| Crystal | System | Functional | Remark | Result |
|---|---|---|---|---|
| sphalerite-type CdTe | K at the Cd position | hybrid DFT (HSE06) | a lower state may be missing; a further charge may be stable; not checked against measurements | maximum stable charge state 1 e; lowest thermodynamically stable charge state -1 e |
| one adsorbed Sb atom on the bare (100) surface of TaC | without surface reaction | RPBE | the same calculation in r2SCAN+rVV10 missed its lab check | adsorption energy relative to the isolated gas-phase atom (positive = exothermic) 2.62 eV |